DFT results

According to SevenNet-0 (machine-learned potential), AgYScAl (F-43m) has a lowest optical phonon frequency at Γ (imaginary shown as negative) of 91.36 cm-1.
According to PET-OMat-S (machine-learned potential), Cu3CeBi2 (P-3m1) has a lowest optical phonon frequency at Γ (imaginary shown as negative) of 28.80 cm-1.